Calculated properties

- zinc-blende ZnS [F-43m]: PBE energy per atom referenced to the P63mc structure -1.44 meV per atom
- 3C-SiC: PET-OMat-S (machine-learned potential) energy per atom referenced to the P63mc structure -3.58 meV per atom
- zinc-blende MoN: PW91 (remark: doubtful: it includes the strain energy of another functional's geometry) energy per atom referenced to the P63mc structure 327.4 meV per atom